First-principles data

[PET-OMAD-S (machine-learned potential)] Zr3NbGa2C2 [P3m1] (remark: without LO-TO splitting): highest-frequency Γ mode without LO–TO splitting = 605 1/cm
[PET-OMAD-S (machine-learned potential)] rhombohedral As₃Ga₄InSb₂ [R3m] (remark: without LO-TO splitting): highest-frequency Γ mode without LO–TO splitting = 250 1/cm
[DFT-PBEsol] tetragonal GaGeLaPd₂ [P4/nmm] (remark: without LO-TO splitting): highest-frequency Γ mode without LO–TO splitting = 229 1/cm
[PET-MAD-S 1.6 (machine-learned potential)] tetragonal Pt₄W [I4/m] (remark: without LO-TO splitting): highest-frequency Γ mode without LO–TO splitting = 174 1/cm
[SevenNet-l3i5 (machine-learned potential)] ScTlGeBr6 [P312] (remark: without LO-TO splitting): highest-frequency Γ mode without LO–TO splitting = 212 1/cm
[PET-OMat-S (machine-learned potential)] tetragonal Pd₄W [I4/m] (remark: without LO-TO splitting): highest-frequency Γ mode without LO–TO splitting = 211 1/cm
[rVV10] orthorhombic BaSSe [Cmcm] (remark: without LO-TO splitting): highest-frequency Γ mode without LO–TO splitting = 344 1/cm
[SevenNet-l3i5 (machine-learned potential)] Ag5In2Sn2 [P-1] (remark: doubtful: it relaxed to a cell whose proportions differ from the given one's by over 8%; without LO-TO splitting): highest-frequency Γ mode without LO–TO splitting = 132 1/cm
[DFT-PBEsol] tetragonal NbRu₂V [P4/mmm] (remark: without LO-TO splitting): highest-frequency Γ mode without LO–TO splitting = 266 1/cm
[DFT-PBEsol] KAgF5 [C2/m] (remark: without LO-TO splitting): highest-frequency Γ mode without LO–TO splitting = 602 1/cm
[SevenNet-l3i5 (machine-learned potential)] hexagonal NiSiTa [P6̄2m] (remark: without LO-TO splitting): highest-frequency Γ mode without LO–TO splitting = 391 1/cm
[MACE-MPA-0 (machine-learned potential)] tetragonal AgAlMg₂S₄ [I4̄2m] (remark: without LO-TO splitting): highest-frequency Γ mode without LO–TO splitting = 407 1/cm
[PET-OMat-S (machine-learned potential)] ScTa4Fe5 [P4/mmm] (remark: without LO-TO splitting): highest-frequency Γ mode without LO–TO splitting = 275 1/cm
[PET-MAD-S 1.6 (machine-learned potential)] rhombohedral BiCsLiTl [R3m] (remark: without LO-TO splitting): highest-frequency Γ mode without LO–TO splitting = 294 1/cm
[PET-OMat-S (machine-learned potential)] orthorhombic Co₂GeNi₂Si₃ [Fmm2] (remark: doubtful: it relaxed to a cell whose proportions differ from the given one's by over 8%; without LO-TO splitting): highest-frequency Γ mode without LO–TO splitting = 389 1/cm
[DFT-PBEsol] triclinic CuO₆Y₃ [P1̄] (remark: without LO-TO splitting): highest-frequency Γ mode without LO–TO splitting = 632 1/cm
[DFT-PBEsol] tetragonal Ag₂As₂Si [I4̄2d] (remark: without LO-TO splitting): highest-frequency Γ mode without LO–TO splitting = 412 1/cm
[DFT-PBEsol] hexagonal AlPt₂SiZn₄ [P6̄m2] (remark: without LO-TO splitting): highest-frequency Γ mode without LO–TO splitting = 388 1/cm
[MACE-MPA-0 (machine-learned potential)] trigonal CeO₆Ti₂ [P3̄1m] (remark: without LO-TO splitting): highest-frequency Γ mode without LO–TO splitting = 667 1/cm
[DFT-PBEsol] tetragonal Ag₂LaPd₅ [I4/mmm] (remark: without LO-TO splitting): highest-frequency Γ mode without LO–TO splitting = 185 1/cm
[MACE-MPA-0 (machine-learned potential)] tetragonal Ge₂MoZr₂ [P4/mbm] (remark: without LO-TO splitting): highest-frequency Γ mode without LO–TO splitting = 244 1/cm
[DFT-PBEsol] orthorhombic PdPtSi₂ [Pmc2₁] (remark: without LO-TO splitting): highest-frequency Γ mode without LO–TO splitting = 393 1/cm
[DFT-PBEsol] monoclinic As₃Ga₃In₂Sb₂ [Cm] (remark: without LO-TO splitting): highest-frequency Γ mode without LO–TO splitting = 247 1/cm
[DFT-PBEsol] monoclinic Ba₆IrO₂ [C2/m] (remark: without LO-TO splitting): highest-frequency Γ mode without LO–TO splitting = 354 1/cm